Computed values

| Compound | System | Functional | Remark | Result |
|---|---|---|---|---|
| Zn-doped rocksalt Al₀.₆₇Sc₀.₃₃N with 12.5% cation substitution and charge-compensating vacancies on 4.17% of the nitrogen sites | no applied stress, one SQS realization with cell contents Al₂₆Sc₁₆Zn₆N₄₆ | r2SCAN+rVV10 | - | effective coordination number of Al 5.5; mean bond length of Al 2.053 Å; effective coordination number of Sc 5.8; mean bond length of Sc 2.172 Å; effective coordination number of Zn 4.9; mean bond length of Zn 2.125 Å |
| diffusion of the Si vacancy along the coincidence interface of B20 CoSi(001) with Ru(0001) | 5:15 lattice match, 11.6° rotation, strains of 2.5% and -1.4% in Ru | GGA-PBEsol | the same calculation in r2SCAN missed its lab check; an idealized interface; not relaxed in its magnetic state; the interface was relaxed in a higher electronic state | migration barrier (along [100]) 1.50 eV; migration barrier (along [010]) 1.50 eV; migration barrier in the easiest direction minus the bulk's 0.47 eV; migration barrier in the easiest direction minus the bulk's, plus the segregation energy -0.39 eV |
| BCl3 adsorbed on amorphous Si3N4 with 4.3 NH2 and 4.3 NH per nm² | coverage 0.86 per nm², intact | RPBE-D3//r2SCAN+rVV10 | not checked against measurements; one small patch, and a learned potential made the glass; the surface is metastable, as it has a lower form | adsorption energy (negative if bound) -1.62 eV |
| amorphous In2O3 | In atom (bonded to 7 O; 3.51 Å from the defect) at an O vacancy holding two H (charge 0; as two H on metals; the missing O was bonded to 4 In; nearest metals In at 2.1 Å, In at 2.4 Å, In at 2.7 Å, In at 2.8 Å and In at 3.5 Å) | r2SCAN meta-GGA | not checked against measurements; a learned potential made the glass; includes a lasting rearrangement of the glass; with the core hole its sign may differ | initial-state In 1s binding-energy shift (relative to its element's mean in the defect-free film) 0.13 eV; initial-state In 1s binding-energy shift (relative to the same atom without the defect) -0.08 eV |
| pristine (010) facet of Pnma NiSi (smallest lattice constant b) | surface Ni atom (bonded to 4 Si, and to Cl of the adsorbate; 0.2 Å above the adsorbate-free surface's top heavy atom) beside reacted SiHCl3 (split into Cl2HSi (on Ni and Si) and Cl (on Si)), at a coverage of 0.89/nm² | r2SCAN on r2SCAN+rVV10 geometries | the thin slab distorts; the surface is metastable, as it has a lower form; other products may be lower | Bader charge of Ni (ground state) -0.38 e; Bader charge of Ni (with the core hole, counting its charge) 0.00 e |
| amorphous SiO₂ surface bearing 4.1 OH groups per nm² | reaction [C5H13O2Si]* + Mo(CO)6 → [C5H13O2Si]Mo(CO)5* + CO at a full inhibitor layer of trimethoxy(propyl)silane (bound by Si(nPr)(OMe)3 + H* → SiC5H13O2* + CH4O; 2.8 per nm²), less one molecule per cell,, 10 Pa gas pressure, 1.45 nm² cell | transition-state theory on rev-vdW-DF2//r2SCAN+rVV10 | not checked against measurements; one patch of a glass that a learned potential made; the slab has a lower form; with estimated vibrations | log10 of the net rate per site in s⁻¹, ignoring competing reactions (150 °C) -13.4; log10 of the net rate per site in s⁻¹, ignoring competing reactions (250 °C) -11.0; log10 of the net rate per site in s⁻¹, ignoring competing reactions (350 °C) -9.4 |
| Pd(111) at zero adsorbate coverage | etch step CF4(g) → CF3 (on 1 Pd) + F (on 3 Pd) (CF4 breaking its C-F bond), simulation cell with a 1.05 nm² cross-section parallel to the surface | RPBE//r2SCAN+rVV10 | not checked against measurements; its electronic state is in doubt | adsorption energy before reaction (negative if bound) 0.22 eV; reaction energy (from the separated reactants to the product) 1.21 eV |
| formation of the [RuF₃(OH)(H₂O)₂]⁻ anion by H⁺ release from aqueous [RuF₃(H₂O)₃] | - | ωB97M-V/SMD//B3LYP-D4 with no outer waters and a literature proton hydration energy | this method missed its lab check; the method's mean absolute error on like measurements is 4.1 log units | pKa at 25 °C 5.1; standard Gibbs energy of reaction at 25 °C 29.0 kJ/mol |